Simulation summary

SrCaNi₃ (112̄0) in P3m1, #156, 4.0 Å slab; DFT (r2SCAN); DOS within ~0.2 eV of E_F: 1.128 states/eV per atom
Sr₂ScO₃F in P4/nmm, #129, neutral Sr vacancy (5-fold site), pure-element reservoirs, 28-atom supercell; r2SCAN+D3(BJ)-ATM; E_f: 9.28 eV